First-principles data

bixbyite yttrium oxide, Hf_Y–Hf_Y pair, charge -1, spin 1/2, on the Y site with 6 O at a mean 2.28 Å and the Y site with 6 O at a mean 2.28 Å, about C1 symmetry, nucleus: Y with 6 O at 2.22 to 2.40 Å, 3.8 Å from the atom with the most spin / DD-PBE0 on HSE06 geometries / atomic spin population (Voronoi partitioning): 0.146 electrons
diamond cubic Si (Fd-3m), interstitial Re, charge 0, spin 1/2, about D2 symmetry, nucleus: Si with 4 Si at 2.35 to 2.36 Å, 4.5 Å from the atom with the most spin, mean of 4 alike, the lower in axial coupling's size of 2 such / PBEsol on HSE06 geometries (remark: not a gapped ground state in this method) / atomic spin population (Voronoi partitioning): 0.007 electrons
wurtzite ZnO (P63mc), Pd on Zn's site, charge 0, spin 1, about Cs symmetry, nucleus: Pd with 4 O at 2.12 to 2.14 Å, part of the defect and with the most spin / HSE06 / atomic spin population (Voronoi partitioning): 1.407 electrons / p-orbital spin population in the atom's PAW sphere: 0.015 electrons / atomic d spin population ρd (PAW sphere): 1.294 electrons / f-electron spin density integrated over the atomic PAW sphere: 0.001 electrons
monoclinic HfO2 (P21/c), Ca on Hf's site next to Sn on Hf's site, charge -1, spin 1/2, about C1 symmetry, nucleus: Sn with 6 O at 2.00 to 2.13 Å, part of the defect, 2.0 Å from the atom with the most spin / PBEsol on HSE06 geometries (remark: this charge is never the stable one) / atomic spin population (Voronoi partitioning): -0.005 electrons
HfZrO4 (HZO) (Pc), Sc_Hf–W_Hf pair, polar orthorhombic phase, Hf and Zr in alternate (001) planes, charge 0, spin 1/2, about C1 symmetry, nucleus: Zr with 7 O at 2.03 to 2.27 Å, 3.41 Å from the atom with the most spin / DD-PBE0 on HSE06 geometries / atomic spin population (Voronoi partitioning): 0.008 electrons
monoclinic zirconia, Au_Zr, charge +2, spin 1/2, about C1 symmetry, nucleus: Au with 6 O at 1.96 to 2.07 Å, part of the defect, 2.89 Å from the atom with the most spin / r2SCAN on HSE06 geometries / atomic spin population (Voronoi partitioning): -0.004 electrons
rutile tin dioxide (P42/mnm), Hg_Sn, charge 0, spin 1, about D2h symmetry, nucleus: Sn with 6 O at 2.04 to 2.07 Å, 3.23 Å from the atom with the most spin, mean of 2 alike / DD-PBE0 on HSE06 geometries / atomic spin population (Voronoi partitioning): -0.003 electrons
α-quartz SiO2 (P3221), B on Si's site next to Zr on Si's site, charge 0, spin 1/2, about C1 symmetry, nucleus: Si with 4 O at 1.60 to 1.64 Å, 3.01 Å from the atom with the most spin / HSE06 / atomic spin population (Voronoi partitioning): 0.000 electrons / s-projected spin magnetization within the atom's PAW sphere: -0.001 electrons / p-orbital spin population in the atom's PAW sphere: -0.003 electrons / atomic d spin population ρd (PAW sphere): 0.002 electrons
3C-silicon carbide (F-43m), Be_Si, 3C polytype, charge -1, spin 1/2, about C3v symmetry, nucleus: Si with 4 C at 1.86 to 1.90 Å, 4.87 Å from the atom with the most spin, mean of 3 alike / r2SCAN on HSE06 geometries / atomic spin population (Voronoi partitioning): 0.008 electrons
wurtzite GaN (P63mc), interstitial Ru, charge +1, spin 1/2, about Cs symmetry, nucleus: Ru with 6 N at 2.21 to 2.50 Å and 6 Ga at 2.28 to 2.69 Å, part of the defect and with the most spin / PBEsol on HSE06 geometries (remark: this charge is never the stable one) / atomic spin population (Voronoi partitioning): 0.622 electrons
zircon-type hafnium silicate, Si_Hf–Ti_Hf pair, charge -1, spin 1/2, about Cs symmetry, nucleus: Ti with 7 O at 1.97 to 2.21 Å, part of the defect and with the most spin / PBEsol on HSE06 geometries / atomic spin population (Voronoi partitioning): 0.894 electrons
zinc-blende gallium phosphide, Si_Ga–Va_Ga pair, charge 0, spin 1, about Cs symmetry, nucleus: P with 4 Ga at 2.36 to 2.39 Å, 3.85 Å from the atom with the most spin, mean of 2 alike / r2SCAN on HSE06 geometries / atomic spin population (Voronoi partitioning): 0.041 electrons
zircon-type ZrSiO4, F_O–Y_Zr pair, charge +1, spin 1/2, about C1 symmetry, nucleus: Si with 4 O at 1.60 to 1.67 Å, 1.67 Å from the atom with the most spin / HSE06 / atomic spin population (Voronoi partitioning): -0.009 electrons / s-projected spin magnetization within the atom's PAW sphere: -0.003 electrons / p-orbital spin population in the atom's PAW sphere: -0.007 electrons / atomic d spin population ρd (PAW sphere): -0.002 electrons
zinc-blende SiGe (F-43m), B_Si–F_i pair, an ordered alloy, charge -1, spin 1/2, about C3v symmetry, nucleus: Si with 4 Ge at 2.36 to 2.40 Å, 2.36 Å from the atom with the most spin, mean of 3 alike / DD-PBE0 on HSE06 geometries (remark: this charge is never the stable one; probably depends on the cell's size) / atomic spin population (Voronoi partitioning): 0.040 electrons
zinc-blende gallium arsenide (F-43m), Ga_As–N_As pair, charge -1, spin 1/2, about C1 symmetry, nucleus: Ga with 3 As at 2.44 to 2.48 Å and 1 Ga at 2.50 Å, 2.5 Å from the atom with the most spin / r2SCAN on HSE06 geometries / atomic spin population (Voronoi partitioning): 0.174 electrons
sapphire (alumina), Nb_Al, charge -1, spin 3/2, about C3 symmetry, nucleus: Nb with 6 O at 2.11 to 2.16 Å, part of the defect and with the most spin / PBEsol on HSE06 geometries / atomic spin population (Voronoi partitioning): 2.093 electrons
diamond-cubic germanium, Ga_Ge–Va_Ge pair, at the measured lattice, charge 0, spin 1/2, about Cs symmetry, nucleus: Ga with 3 Ge at 2.42 to 2.43 Å, part of the defect, 3.98 Å from the atom with the most spin / HSE06 (remark: sensitive to the k-mesh) / atomic spin population (Voronoi partitioning): -0.001 electrons / p-orbital spin population in the atom's PAW sphere: -0.002 electrons / atomic d spin population ρd (PAW sphere): 0.001 electrons
argutite (germanium dioxide), Cd_Ge, charge -1, spin 1/2, about D2h symmetry, nucleus: Cd with 6 O at 2.07 to 2.11 Å, part of the defect and with the most spin / HSE06 / atomic spin population (Voronoi partitioning): 0.193 electrons / s-projected spin magnetization within the atom's PAW sphere: -0.019 electrons / p-orbital spin population in the atom's PAW sphere: -0.021 electrons / atomic d spin population ρd (PAW sphere): 0.220 electrons
rutile titanium dioxide, Ru_Ti, charge +1, spin 3/2, about D2h symmetry, nucleus: Ru with 6 O at 1.92 to 1.96 Å, part of the defect and with the most spin / r2SCAN on HSE06 geometries / atomic spin population (Voronoi partitioning): 1.964 electrons
C (Fd-3m), O on C's site next to Sn on C's site, charge -1, spin 1/2, about C1 symmetry, nucleus: Sn with 1 O at 1.84 Å and 7 C at 1.92 to 2.56 Å, part of the defect, 2.52 Å from the atom with the most spin / HSE06 / atomic spin population (Voronoi partitioning): 0.005 electrons / s-projected spin magnetization within the atom's PAW sphere: -0.004 electrons / p-orbital spin population in the atom's PAW sphere: -0.007 electrons / atomic d spin population ρd (PAW sphere): 0.017 electrons / f-electron spin density integrated over the atomic PAW sphere: 0.003 electrons